DFT results

beta-aluminum titanate, +2% [001] uniaxial strain, lateral dimensions fixed by GLLB-SC -> theoretical smallest direct gap 5.343 eV
monoclinic Al4Ga2P3As3 in Pm, #6 by LDA -> theoretical smallest direct gap 1.307 eV